Simulation summary

In_1 on Al(111) was studied in RPBE (remark: the same calculation in r2SCAN+rVV10 missed its lab check on barriers), where its hopping diffusion barrier E_hop along the lowest-barrier direction equals 0.029 eV.